Within DFT (r2SCAN), a neutral Bi monovacancy in Bi5La3O12 (I-43m, #217) (Bi-rich regime) is found to have an energy of formation of 5.7 eV. Within r2SCAN+rVV10, a neutral O monovacancy in CsAsO3 (Pbcm, #57) (O-rich regime) is found to have an energy of formation of 1.7 eV. Within DFT (r2SCAN), a neutral Pt monovacancy in Zn3Pt5 (Cmmm, #65) (Pt-rich regime) is found to have an energy of formation of 1.2 eV. Within r2SCAN+rVV10, a neutral Te monovacancy in YBa2RbTe4 (Cmmm, #65) (Te-rich regime) is found to have an energy of formation of 4.3 eV.